First-principles data

compound & system & theory & min. d(N–Rh), adsorbate N to surface Rh [angstrom] \\
\hline
adsorbed N2 on bare Rh(111) & 1.01 intact molecules per nm² & vdW-DF2 & 2.00 \\